We ran r2SCAN on TiInNa2S4 (#10) and found that its calculated direct band gap is 0.25 eV.

When PtHo7I12 (#148) is calculated with r2SCAN+rVV10 (remark: 4f levels left out; 4f moments left out), the calculated aV (lowest direct gap) is -0.39 eV, the d ln M/d ln V is 0.42 and the incompressibility K is 25.3 GPa.

We ran r2SCAN+rVV10 on C14H13N5OZn (#2) and found that its abs(CQ) for O is 8.36 MHz and its highest pure quadrupole resonance frequency of oxygen is 2.23 MHz.

When VTlAsI6 (#149) is calculated with r2SCAN+U+rVV10, the E_f is -0.46 eV per atom.